Calculated properties

Q: What does DFT-PBE give for B4Fe3Ni (#8) (+1% uniaxial strain along [100])?
A: The average volume per atom is 8.0 Å3/atom.